First-principles data

Formula; Space group; Case; Functional; Remark; Result
monoclinic hafnium(IV) oxide; -; Si–Mg defect pair (Si_{Hf}–Mg_{Hf}), charge -1, spin 1/2, about C1 symmetry, nucleus: Hf with 7 O at 2.03 to 2.33 Å, 3.51 Å from the atom with the most spin; HSE; this charge is never the stable one; "net spin within the atom's Voronoi cell -0.001 electrons; d-projected spin magnetization within the atom's PAW sphere -0.001 electrons"
the reaction Pt(CH3)2(CO)2(g) + 2 H2O(g) → Pt(s) + 4 CO(g) + 5 H2(g); -; -; rev-vdW-DF2; this method missed its lab check, putting depositions too far uphill; "reaction energy from total electronic energies 4.72 eV; reaction free energy at 200 °C with each gas at 1 bar 0.12 eV; reaction free energy at 300 °C with each gas at 1 bar -0.61 eV; reaction free energy at 400 °C with each gas at 1 bar -1.35 eV"
rhombohedral LaAlO3; R-3c; Sb on Al's site, in its lowest form at each charge; r²SCAN; "rough, as the host's stress is far from linear; not checked against measurements"; "lowest eigenvalue of the elastic dipole tensor in charge state 0 (positive for lattice expansion) 14.9 eV; P2 (q = 0), elastic dipole tensor eigenvalue with P1 ≤ P2 ≤ P3 (positive for expansion) 36.2 eV; maximum eigenvalue of the elastic dipole tensor Pij for q = 0 (positive = expansive) 36.2 eV"
non-crystalline In–Ga–Zn oxide with [In]:[Ga]:[Zn] = 2:3:1; -; "O atom (bonded to 2 In and 1 Ga; to 3 In without the defect; 2.18 Å from the defect) at an O vacancy (charge +2; the missing O was bonded to 1 In, 1 Ga and 1 Zn; nearest metals Zn at 1.7 Å, Ga at 1.9 Å, In at 2.3 Å, Ga at 3.5 Å and Ga at 3.8 Å)"; LAK on r2SCAN geometries; "such values missed their lab check; a learned potential made the glass"; C_Q(¹⁷O) 3.75 MHz
a-Ga-Zn-O (cation ratio Ga:Zn = 1:1); -; "Ga atom (with a share of the trapped electrons; neighbours O at 1.86, 1.92 and 1.96 Å; nearest metal Zn at 2.44 Å; 3.38 Å from the defect) at interstitial H (charge -1; as a hydroxyl; nearest metals Zn at 2.2 Å, Zn at 2.3 Å, Ga at 2.4 Å, Ga at 2.5 Å and Zn at 2.6 Å)"; r2SCAN ΔSCF; "not checked against measurements; a learned potential made the glass; metals trap two of the electrons; includes a lasting rearrangement of the glass; without the cell's charged background, about 0.2 eV higher per unit of positive charge"; Ga 2p binding energy relative to the average for gallium in the defect-free film -0.43 eV
magnesium monoxide (MgO); -; Na–Al defect pair (Na_{Mg}–Al_{Mg}), in its lowest form at each charge; DD-r2SCAN; not checked against measurements; "relaxation volume in charge state 0 0.4 Å³; (dE_f/dε_∥)_min over orientations, (001) biaxial strain, tension positive, q = 0 -9 meV/%; max. slope of formation energy vs. (001) biaxial tensile strain across orientational variants of the defect, charge 0 -2 meV/%; strain sensitivity of the defect formation energy under [110] uniaxial tensile stress, signed minimum over orientations (q = 0) -13 meV/%; highest slope of formation energy vs. tensile strain among defect orientations, uniaxial stress along [110], charge 0 11 meV/%"
oxidation reaction of GeH3-SiH3 (cluster representation of SiGe) at its Ge–Si bond with the aqueous H2O2/F⁻ system; -; 3 further explicit waters, etchant at 1 mol/L, its parts already together, multistep oxidation; LC-ωPBE-D3(BJ)/SMD//B3LYP-D4; this method missed its lab check; relative free energy of the product complex (PC) at 25 °C, with the sum of the isolated reactants set to zero -393.9 kJ mol⁻¹
a-In-Zn-O (cation ratio In:Zn = 2:1); -; "O atom (neighbours In at 2.09 Å (which has 4 O), In at 2.15 Å (6 O), In at 2.16 Å (3 O); 2.3 Å from the defect) at an O vacancy (charge 0; the missing O was bonded to 2 In and 2 Zn; nearest metals In at 1.7 Å, Zn at 2.2 Å, In at 2.4 Å, Zn at 2.6 Å and Zn at 3.3 Å), 1 eV broadening, energy scale calibrated to ZnO's measured peak"; r2SCAN with half a core hole; "not checked against measurements; a learned potential made the glass"; "σ_peak (O K-edge absorption, 1st of 3 peaks) 1.14 Mb; O K-edge XAS intensity at the top of peak 2 of 3 (as a cross section) 0.75 Mb; O K-edge absorption cross section at the 3rd of 3 peaks 0.61 Mb"
polar orthorhombic (Pca21) ZrO2 with Ca on 6.25% of the cation sites and compensating vacancies on 3.12% of the O sites; -; (001) film at 0% biaxial strain, one quasi-random Zr30Ca2O62 cell, single domain, axis 1 the long one and 3 along the polarization as counted from fluorite; r2SCAN+rVV10; "not checked against measurements; the polar phase is strongly distorted"; "piezoelectric constant e33 0.19 C/m2; piezoelectric constant e31 0.83 C/m2; piezoelectric constant e32 -0.96 C/m2; piezoelectric constant e15 0.16 C/m2; piezoelectric constant e24 0.80 C/m2"
hydroxylated α-Al2O3(0001), with 15.3 bridging OH per nm²; -; "C atom (bonded to 2 H, O and C; one of 5 alike) of intact adsorbed Nb(OEt)5, coverage 0.73 per nm²"; r2SCAN ΔSCF on r2SCAN+rVV10 geometries; its lab check passed, but had no case like this; C 1s BE (vs. E_vac of the adsorbate-free surface, one-point calibration to experiment) 290.78 eV
amorphous In-Zn oxide (In:Zn = 5:1); -; "In atom (neighbours O at 2.08, 2.23, 2.24, 2.28 and 2.38 Å; H at 1.76 Å; nearest metal In at 3.06 Å; 1.76 Å from the defect) at interstitial H (charge -1; as H on metal; nearest metals In at 1.8 Å, In at 1.9 Å, In at 2.1 Å, Zn at 3.1 Å and In at 3.4 Å)"; r2SCAN ΔSCF; "not checked against measurements; a learned potential made the glass; the structure isn't a minimum in HSE06; usually not the lowest form at this charge; without the cell's charged background, about 0.2 eV higher per unit of positive charge"; In 3d binding energy relative to the average for indium in the defect-free film 0.19 eV
Ru(dmpd)2* → Ru(CH3C(CH)CHC(CH2)CH3)(dmpd)* + H* on Ru(10-15) + 5.9 CO/nm²; -; 1.69 nm² cell, dmpd: 2,4-dimethylpentadienyl; r2SCAN+rVV10//rev-vdW-DF2; "the same calculation in rev-vdW-DF2 missed its lab check on clean surfaces' barriers; it binds differently on the clean surface; the top lies below the separated reactants or products"; transition-state energy relative to that on the clean surface, both referenced to the gas phase 1.14 eV
non-crystalline In–Ga–Zn oxide with [In]:[Ga]:[Zn] = 4:2:3; -; O atom (neighbours Zn at 1.95 Å (which has 4 O), Zn at 2.04 Å (4 O), In at 2.13 Å (6 O), In at 2.32 Å (6 O)), defect-free, quenched sample 5, 1 eV broadening, energy scale calibrated to ZnO's measured peak; LAK with a full core hole on r2SCAN geometries; "not checked against measurements; a learned potential made the glass"; "σ_peak (O K-edge absorption, 1st of 2 peaks) 1.10 Mb; O K-edge XAS intensity at the top of peak 2 of 2 (as a cross section) 0.58 Mb"
non-crystalline In–Ga–Zn oxide with [In]:[Ga]:[Zn] = 1:2:1; -; "Zn atom (bonded to 4 O; 3.14 Å from the defect) at interstitial H (charge -1; as H on metal; nearest metals In at 1.7 Å, Ga at 1.8 Å, Ga at 2.5 Å, Zn at 3.1 Å and Ga at 3.4 Å)"; HSE06 on r2SCAN geometries; "such values missed their lab check; a learned potential made the glass; usually not the lowest form at this charge; includes a lasting rearrangement of the glass; the sign means little, as η is near 1"; ⁶⁷Zn quadrupolar coupling constant C_Q -13.9 MHz
outward migration of atomic hydrogen at the aluminum-terminated (110) surface of Al3Ta; -; 1.4 H atoms/nm², from its most stable site 2.15 to 5 Å deep to that up to 2.15 Å deep, no tunneling; r2SCAN+rVV10 + harmonic transition-state theory on rescaled rev-vdW-DF2 geometries and vibrations; not checked against measurements; "lg(k/s⁻¹) at 200 °C 8.9; lg(k/s⁻¹) at 300 °C 9.6; lg(k/s⁻¹) at 400 °C 10.1"
clean Cu(111); -; "C atom (in CO; bonded to O, and to 3 Cu of the surface) of the adsorbed product of the step W(CO)6 → W(CO)5* + CO*, coverage 1.14 per nm²"; r2SCAN ΔSCF on r2SCAN+rVV10 geometries; "its lab check passed, but had no case like this; the product may have lower forms"; EB(C 1s) (EF = 0, calibrated to one experimental line) 285.61 eV
gas-phase dissociative ionization e⁻ + CrO2(OH)(OtBu) → CrO2(OtBu)⁺ + OH + 2 e⁻; -; -; r2SCAN-D4//ωB97X-D3(BJ); not checked against measurements; 0 K thermochemical threshold energy 12.86 eV
gaseous MnCp(CO)(OH2)⁺; -; sextet, cation of: aqua(carbonyl)(cyclopentadienyl)manganese; ωB97X-D3(BJ); -; "min. Mn-C distance (centre to ligand) 2.304 Å; longest Mn–C distance from the central atom to a ligand 2.327 Å; distance from central Mn to ligand O 2.154 Å; ∠(C–Mn–Cp_cent) 130 degrees; C-Mn-O bond angle 98 degrees; Cp(centroid)–Mn–O 132 degrees"
zinc blende ZnO with Na on 8.33% of the cation sites and Sc on 8.33% of the cation sites; -; stress-free, one quasi-random Zn40Na4Sc4O48 cell; r2SCAN+rVV10; the same calculation in HSE06 missed its lab check; calculated electronic band gap (counting any defect levels) 1.27 eV
diffusion of the interstitial O along the coincidence interface of C54 TiSi2(001) with bcc Ta(110); -; matched at 6:15 surface cells, rotated by 10.7°, Ta strained by 1.6% and 0.2%, with a the shortest axis and c the longest; r²SCAN; "this method missed its lab check; an idealized interface; the defect probably lies lower away from the interface"; "energy barrier to migration along [110] 1.97 eV; in-plane hopping barrier perpendicular to [110] 1.97 eV; minimum migration barrier over directions, relative to the bulk value 1.51 eV; migration barrier in the easiest direction minus the bulk's, plus the segregation energy -1.31 eV"
the reaction SiF4* → SiF3* + F* on Si-terminated IrSi(011) (axes b < a < c) precovered with 15.3 Si per nm²; -; 1.57 nm² cell; optB88-vdW//rev-vdW-DF2; "the same calculation in rev-vdW-DF2 missed its lab check on clean surfaces' barriers; the surface itself rearranges; the layer is metastable; DFT didn't follow the whole path"; "activation energy (Ea) relative to the adsorbed reactant state 0.64 eV; activation barrier for the back reaction starting from separately adsorbed products 2.14 eV; apparent activation energy relative to the gas-phase reactant 0.31 eV"
adatom on Fe(110); -; added Fe atom (originally bonded to 4 Fe) carrying 1 CH3COO, 1.44 nm² cell; r2SCAN+rVV10; a state may be metastable; "Bader partial charge on the iron atom 0.43 e; sum of the Bader charges of the ligands -0.74 e; outward shift of the Fe atom 0.06 Å; shortest Fe–surface bond length 2.36 Å; number of remaining Fe–surface bonds 4"
the reaction NiCp(NO)(g) + 11 O3(g) → Ni(s) + 5 CO2(g) + 3/2 H2(g) + NO(g) + 11 O2(g) + H2O(g); -; -; RPBE//rev-vdW-DF2; this method missed its lab check, putting depositions too far uphill; "reaction energy from total electronic energies -37.66 eV; reaction free energy at 200 °C with each gas at 1 bar -42.76 eV; reaction free energy at 300 °C with each gas at 1 bar -43.81 eV; reaction free energy at 400 °C with each gas at 1 bar -44.84 eV"
the aqueous cleavage of the Ga-O bond of GaF2(H2O)-OGa(OH)2(H2O) (a cluster model of Ga2O3) by H3PO4; -; 3 further explicit waters, etchant at 1 mol/L, a path on which the metal first binds the new group; ωB97M-V/SMD//B3LYP-D4; "this method missed its lab check; the change with temperature is unreliable; the metal has fewer neighbors than in many solids, so may react far more easily than its film; the metal may hold too few waters; ωB97M-V's barriers on metals are below measured ones; forms with a further bridge, which can be much lower, were left out"; "overall free-energy barrier ΔG‡ (80 °C, largest climb from the reactants or any earlier minimum) 32.9 kJ mol⁻¹; log10(k_Eyring/s⁻¹) per bond at 80 °C with 1 mol/L etchant 8.0; overall free-energy barrier ΔG‡ (160 °C, largest climb from the reactants or any earlier minimum) 34.4 kJ mol⁻¹; log10(k_Eyring/s⁻¹) per bond at 160 °C with 1 mol/L etchant 8.8"